Crystal; System; Functional; Remark; Result
hydroxylated monoclinic ZrO2(-111) surface (4.5 bridging OH/nm²); "C atom (in CF; bonded to F, and to O and Zr of the surface) of reacted CF2 (split into CHFO (with OH from the slab, on Zr) and F (on Zr)), adsorption density 0.75 nm⁻²"; r2SCAN+rVV10; other products may be lower; "C–F bond length 1.32 Å; adsorbate–substrate bond distance d(C–O) 1.28 Å; adsorbate–substrate bond distance d(C–Zr) 2.49 Å; z − z(top heavy atom of the adsorbate-free surface) 0.7 Å"
Si0.5Ge0.5(100), with OH on each dimer's Si and H on its Ge, on alternate sides of the row; "C atom (in C4F6; bonded to 2 F and C, and to Si of the surface) of reacted hexafluorobutadiene (inserted into a surface Ge-Si bond), coverage 0.82 per nm²"; r2SCAN+rVV10; "one random arrangement of the alloy; other products may be lower"; "C–F bond length 1.39 Å; length of the C–C bond 1.53 Å; adsorbate–substrate bond distance d(C–Si) 1.98 Å; z − z(top heavy atom of the adsorbate-free surface) 0.0 Å"